DFT results

Cs2ClBr (P4/mmm), +2.4% biaxial strain in the (001) plane | GGA-PBEsol (remark: without LO-TO splitting) | highest zone-center phonon: 116 cm-1
TiAsCl (P3m1), +3% biaxial strain in the (0001) plane, other dimensions held | GW (G0W0@PBE) | calculated band gap: 1.24 eV